Computed values

Crystal & Symmetry & System & Method & Remark & Result \\
\hline
AgBaCrTe₃ & P2₁/m & collinear AFM, moments changing sign from one (010) plane to the next & r2SCAN meta-GGA & - & net magnetization 0.00 μ_B/atom \\
Hf4GaGeC2 & P-6m2 & - & PET-MAD-S 1.6 (machine-learned potential) & without LO-TO splitting & ω_max(Γ) 571 cm^-1 \\
AlMo5 & Cmmm & - & DFT (PBEsol) & - & ΘD (elastic) 432.5 K \\
CuGa₂Sc & Cmcm & - & HSE12 & - & cell volume per atom 16.1 Å³/atom \\